{"formula": "Ra2BaTiO5", "sg": "Fmmm", "xc": "DFT (r2SCAN)", "E_f [eV atom⁻¹]": -3.1}
{"formula": "AlRh2V3O12", "sg": "C2/m", "xc": "DFT (r2SCAN)", "E_f [eV atom⁻¹]": -2.2}
{"formula": "YIr", "sg": "Cmcm", "case": "(110) surface", "xc": "r2SCAN+rVV10", "work function Φ [eV]": 2.6}
{"formula": "GaIn3As4 at −1% strain", "xc": "VASP (mBJ)", "log10 of the direct eeh Auger coefficient [cm⁶/s]": -28.50, "min(ΔEΓX, ΔEΓL) [eV]": 0.544}
{"formula": "Pu2Ni3Al", "sg": "#166", "xc": "DFT (r2SCAN)", "volume per atom [Å³/atom]": 16}
{"formula": "HgNbO3", "sg": "#2", "xc": "r2SCAN+rVV10", "ρ_calc [g/cm3]": 7.63, "E_compound − E_competing phases [meV atom⁻¹]": 35, "cohesive energy (E_coh) [eV atom⁻¹]": 5.37}
{"formula": "Cs3Mg(PH2)2(PO4)", "sg": "#2", "xc": "an optimally tuned hybrid (PBE-based, with a spin-orbit correction)", "calculated energy difference ΔEg between the smallest direct and fundamental band gaps using the optimally tuned (OT) hybrid [eV]": 0.00}
{"formula": "CuPt7O16", "sg": "#2", "xc": "DFT (r2SCAN)", "net spin moment [μ_B/atom]": 0.1}